DFT results

wurtzite AlN co-doped with Zn (8.33% of cation sites) and Ti (8.33% of cation sites), -2% biaxially strained (0001) film, disorder represented by a single Al40Zn4Ti4N48 SQS, concerted polarization flip through the flat-layered hexagonal structure
functional: DFT (PBEsol)
remark: the same calculation in r2SCAN+rVV10 missed its lab check; real films switch at far lower fields
intrinsic Ec from the steepest slope of the path (forward): 37.4 MV/cm
ideal coercive field from the steepest point of the switching energy profile, backward: 37.1 MV/cm

m-hafnium(IV) oxide, W_Hf-Ba_Hf pair, charge -2, spin 1, about C1 symmetry, nucleus: Ba with 8 O at 2.35 to 3.34 Å, part of the defect, 3.38 Å from the atom with the most spin
functional: DD-PBE0 on HSE06 geometries
remark: the isotropic part lacks core polarization
isotropic ¹³⁷Ba hyperfine coupling a: 3.27 MHz
anisotropic ¹³⁷Ba hyperfine parameter b (A∥ = a + 2b): 0.47 MHz

moly disilicide [No. 139], cleavage along a (001) plane decorated with O interstitials, C11b-type structure, O coverage 2.44 nm⁻² (1 per 4 in-plane primitive cells), neutral supercell, cut across a 1.33 Å interplanar gap, both faces Si-terminated
functional: r2SCAN+rVV10 on r2SCAN geometries
remark: not checked against measurements
change in relaxed cleavage energy per oxygen atom (energy of segregation from the crystal to the cleaved surface, negative means embrittlement): -4.05 eV
relative change in relaxed W_sep vs. the pure crystal: -28.9 %
relaxed cleavage energy (sum over both faces): 3.89 J/m^2

β-trisilicon tetranitride, Ge_Si-C_Si pair, charge -1, spin 1/2, about C1 symmetry, nucleus: Si with 4 N at 1.72 to 1.74 Å, 2.49 Å from the atom with the most spin
functional: r2SCAN on HSE06 geometries
remark: the isotropic part lacks core polarization
Si-29 contact hyperfine constant: -63.8 MHz
²⁹Si anisotropic hyperfine parameter b (with A∥ = a + 2b): -3.44 MHz

EtSH adsorbed on α-quartz SiO2(10-10) with 7.6 vicinal silanols per nm², undissociated, 0.76 molecules/nm²
functional: RPBE-D3//r2SCAN+rVV10
remark: the same calculation in r2SCAN+rVV10 missed its lab check
Ead (negative values indicate attraction to the surface): -0.47 eV

reaction Rh(cod)(Cp)* → Rh(cyclo[CCHCHCHCH])(cod)* + H* on Rh(211) precovered with 7.9 O per nm², 1.78 nm² cell, cod: 1,5-cyclooctadiene
functional: harmonic transition-state theory on rev-vdW-DF2
remark: this method missed its lab check on clean surfaces' barriers; the surface itself rearranges; the layer rearranges into a higher form than its reference, and a lower one may exist; an adsorbate's ring lies on the surface, and has nearly left its metal; may be too fast, as any rise to the separated fragments isn't counted
log10 k_fwd (s⁻¹) at 200 °C: 3.7
log10 k_fwd (s⁻¹) at 300 °C: 5.5
log10 k_fwd (s⁻¹) at 400 °C: 6.8

amorphous Ga-Zn oxide (Ga:Zn = 5:1), Ga atom (bonded to 5 O at 1.79 to 2.28 Å), defect-free, quenched sample 5
functional: r2SCAN with semicore states
remark: such values missed their lab check; a learned potential made the glass
⁷¹Ga quadrupole coupling constant (C_Q): -20.4 MHz

H-covered Si(001)-2×1, neutral In atom on Si's site, 2.36 nm² cell
functional: HSE06-D3(BJ)//r2SCAN+rVV10
remark: its electronic state is in doubt; its k-points omit Γ, so the gap may be too wide
calculated Eg of the slab with In in the top atomic layer: 0.47 eV
energy of the highest occupied slab level, In in the top atomic layer, vacuum-referenced: -5.34 eV
LUS of the slab with In in the top atomic layer vs. E_vac: -4.87 eV
calculated gap of the thin slab with its surface states with In in the second atomic layer: 0.51 eV
E_HOMO (vs. vacuum), In in the first subsurface atomic layer: -5.30 eV
LUS of the slab with In in the second atomic layer vs. E_vac: -4.80 eV